Calculated properties

rhodium thermal ALD on a Rh(111) substrate with [Rh(hfac)(CO)2] as precursor and O2 and NH3 as first and second co-reactants (doses: 10 Pa for 2 s then 100 Pa for 10 s then 100 Pa for 10 s, with 5 s purges, hfac: hexafluoroacetylacetonate) was studied in a mean-field microkinetic model on rev-vdW-DF2 (worse than guessing on published processes) (remark: this model missed its lab check; the model has no sink for the precursor's carbon, so any that stays limits growth; no growth of Rh, with solid C favoured; that may be false, as this functional puts deposition too far uphill), where its net number of Rh atoms deposited per unit area per cycle at 100 °C equals 0.00 atoms/nm².

Within a mean-field microkinetic model on rev-vdW-DF2 (worse than guessing on published processes), thermal ALD of RhSi on Si-terminated MnP-type RhSi(011) (axes b < a < c) from Rh(C2H4)2Cp, then SiH4, then H2 (doses: 10 Pa for 2 s then 100 Pa for 10 s then 100 Pa for 10 s, with 5 s purges) (remark: this model missed its lab check; the model has no sink for the precursor's carbon, so any that stays limits growth; self-limited growth) is found to have a net number of Rh atoms deposited per unit area per cycle at 400 °C of 4.0 atoms/nm² and a net number of Si atoms deposited per unit area per cycle at 400 °C of 5.3 atoms/nm².